First-principles data

cubic perovskite ZrCaO₃ / MACE-MPA-0 (machine-learned potential) / lowest zone-center optical phonon frequency (negative if imaginary) -162.3 cm-1
Ga₃PAs₂ (#25), +2% biaxial strain in the (100) plane / GFN1-xTB (tight binding) / mean atomic volume 24.1 A^3/atom
ordered Sn₀.₅Ge₁.₅SiN₄ (#6) / MACE-MPA-0 (machine-learned potential) / enthalpy of formation -0.37 eV per atom
Bi₂Mg₂Ba (#164), +2.4% uniaxial strain along [0001], other dimensions held / PET-OMat-S (machine-learned potential) / energy relative to the unstrained structure 3.356 meV/atom / applied uniaxial stress (σ > 0 for tension) 1.260 GPa
Y2InGaS6 (P-6m2) / DFT-PBE (remark: doubtful: it includes the strain energy of another functional's geometry) / enthalpy of formation -1.27 eV per atom
zinc-blende GaSb (#216) / DFT (LDA) / mean atomic volume 27.8 A^3/atom
Sn₂LaKO₆ (#123) / SevenNet-0 (machine-learned potential) / C44 67.70 GPa / VRH Poisson's ratio 0.273 / aggregate compressional wave velocity VP 6.213 km/s / S-wave velocity of the polycrystalline material 3.470 km/s / ΘD (elastic) 479.0 K
Cu₃CsS₂ (#164) / DFT-PBE / electron effective mass 0.48 m_0
CoTiSi (#189), -0.5% biaxial strain in the (0001) plane / DFT (r2SCAN) / mean atomic volume 12.6 A^3/atom
VAsCl, atomically thin sheet, on the lattice of VAsBr / DFT-PBEsol (remark: doubtful) / E_vac − EF 5.04 eV
InGaAsBi (R3m) / DFT-PBEsol / mean atomic volume 29.9 A^3/atom
Al₂Ga₂N₃P (#6) / DFT-PBEsol / a 5.395 angstrom / b-axis length 3.303 angstrom / cell length c 5.755 angstrom / mass density 4.313 g cm⁻³ / average nearest-neighbor distance ⟨dNN⟩ 1.984 angstrom / cell angle beta (conventional cell) 90.46 degrees
C54 TiSi2 (Fddd), +3% uniaxial strain along [001], other dimensions held / DFT-PBE (remark: doubtful) / energy relative to the unstrained structure 14.73 meV/atom
VSiCSn (#156) / rev-vdW-DF2 / mean density of states in a window of roughly ±0.2 eV centred on EF 0.556 states/eV per atom / average vF 2.427 10⁵ m/s / spin polarization P close to the Fermi level 45.06 % / largest local magnetic moment (spin contribution) 2.297 μB
monoclinic BiBaO₃ (#12), +1.12% shear strain between [100] and [010] / DFT (r2SCAN) / average nearest-neighbor distance ⟨dNN⟩ 2.262 angstrom / distance from barium to the closest atom in its first coordination shell 2.697 angstrom / maximum first-shell bond length around barium 2.890 angstrom
ordered KBr₀.₇₅Cl₀.₂₅ (#229) / r2SCAN+D4 / mean atomic volume 29.9 A^3/atom
ordered Hf₀.₅Ti₀.₅IrSi₂ (#6), -3% uniaxial strain along [010], other dimensions held / rVV10 / calculated band gap Eg 0.00 eV
CdF₂, atomically thin sheet, +0.8% uniaxial strain along a shortest lattice vector / RPBE (remark: doubtful) / hole effective mass mh* harmonically averaged over directions 4.059 m_0
Au3Cu3Sn2 (Amm2) / DFT-PBE (remark: doubtful: it includes the strain energy of another functional's geometry) / enthalpy of formation 0.04 eV per atom
BiAgO₂ (#194) / HSEsol / calculated band gap Eg 1.62 eV
In₂ZnGeO₆ (#148) / SevenNet-l3i5 (machine-learned potential) / C44 47.79 GPa / VRH Poisson's ratio 0.304 / aggregate compressional wave velocity VP 5.602 km/s / S-wave velocity of the polycrystalline material 2.971 km/s / ΘD (elastic) 436.2 K
Ni₄CoSi₁₀ (#166), -1.5% uniaxial strain along [0001] / GFN1-xTB (tight binding) / mean atomic volume 14.6 A^3/atom
Al₃BN₄ (#156), at 4 GPa / GW (G0W0@PBE) / calculated direct gap Eg,dir 6.388 eV
Al₂Sc₂InYN₆ (#5), -0.8% uniaxial strain along [010] / PET-OMAD-S (machine-learned potential) / energy relative to the unstrained structure 0.831 meV/atom / applied uniaxial stress (σ > 0 for tension) -2.930 GPa